Simulation summary

r2SCAN predicts that AlCu2Ti2 in P42/mnm, tetragonal has a magnetisation of 0.15 T and a spin polarisation at Fermi level of -21 %.
r2SCAN+rVV10 gives InLaBa3S6 in R-3c, rhombohedral a mean Bader basin volume (Ba) of 26.5 Å³, a mean Bader basin volume (La) of 22.1 Å³, a mean Bader basin volume (In) of 14.8 Å³ and a mean Bader basin volume (S) of 30.8 Å³.
r2SCAN predicts that LaNiRhSbP in P4/nmm has a states at the Fermi level of 0.36 per eV per atom.
r2SCAN gives In7Pd4Ca3 in C2/m, monoclinic a reflectance (450 nm) of 61 %, a reflectance (550 nm) of 69 %, a reflectance (633 nm) of 71 % and a reflectance (650 nm) of 71 %.
r2SCAN+rVV10 gives C22H16Cd3N30S6 in P-1, triclinic an electrons per atom (filled shells, H 1s) of 0.7, a band centre from the valence band top (filled shells, H 1s) of -7.87 eV, an electrons per atom (filled shells, S 3p) of 4.3 and a band centre from the valence band top (filled shells, S 3p) of -1.92 eV.
r2SCAN predicts that MoMg3O6 in R3, rhombohedral has a bulk over shear modulus of 1.90, a longitudinal sound speed of 7.81 km/s, a transverse sound speed of 4.34 km/s, a mean sound speed of 4.84 km/s, a Debye temperature of 659 K and a minimum lattice thermal conductivity of 1.9 W/(m K).
r2SCAN gives Zr3Ni4Al2 in C2/m a width of hyperbolic range of 0.00 eV and a mean interband ε2 from 800 to 2500 nm of 44.
r2SCAN+U predicts that Cu3MnSe4O12 in P-1, triclinic has a calculated least direct gap slope with log volume of 1.25 eV, a log moment slope with log volume of 0.12 and a hydrostatic bulk modulus of 62.7 GPa.